* Mo2LuCN2 [No. 194]: r2SCAN meta-GGA net magnetic moment μ 0.00 μ_B/atom
* Ga5Hg2Cu5Cl24 [No. 3]: r2SCAN meta-GGA net magnetic moment μ 0.00 μ_B/atom
* ThHf2Bi [Cmcm]: r2SCAN meta-GGA net magnetic moment μ 0.00 μ_B/atom
* ordered BeTe0.25Se0.75 [No. 156]: vdW-DF-cx net magnetic moment μ 0.00 μ_B/atom
* PtCsSi [No. 129]: GGA-PBE net magnetic moment μ 0.00 μ_B/atom
* CsGaS2-mC16 [C2/c]: r2SCAN+rVV10 net magnetic moment μ 0.00 μ_B/atom
* LaTiGe [I4/mmm]: r2SCAN+rVV10 net magnetic moment μ 0.67 μ_B/atom
* CsZrSnF7 [P-1]: r2SCAN meta-GGA net magnetic moment μ 0.00 μ_B/atom
* AgSm5S8 [No. 82]: r2SCAN meta-GGA (remark: 4f moments left out) net magnetic moment μ 0.00 μ_B/atom
* CuNiCe2 [No. 225]: r2SCAN meta-GGA net magnetic moment μ 0.00 μ_B/atom
* Rh3Sr2Ge [No. 166]: r2SCAN meta-GGA net magnetic moment μ 0.00 μ_B/atom
* LiPdZn [Cmmm]: r2SCAN meta-GGA net magnetic moment μ 0.00 μ_B/atom